{"compound": "N_O near the a-Al2O3/a-InGaZn4O7 interface", "system": "6.4 Å into the amorphous InGaZn4O7 from interface 1", "method": "HISS", "remark": "one site in one model; a metastable level in HSE06; includes a wider rearrangement of the stack; the same calculation in HSE06 missed its lab check", "Et − Ev (+4/+3), a-InGaZn4O7 [eV]": 1.66, "Et − Ev (+3/+2), a-InGaZn4O7 [eV]": 1.66}
{"compound": "C_O near the a-HfO2/a-InGaZn4O7 interface", "system": "0.2 Å into the amorphous HfO2 from interface 1", "method": "TASK", "remark": "one site in one model; one charge is only metastable; includes a wider rearrangement of the stack; the same calculation in HSE06 missed its lab check", "Et − Ev (+4/+3), a-InGaZn4O7 [eV]": 3.02, "Et − Ev (+2/+1), a-InGaZn4O7 [eV]": 2.27, "Et − Ev (0/-1), a-InGaZn4O7 [eV]": 3.14, "Et − Ev (0/-2), a-InGaZn4O7 [eV]": 2.35}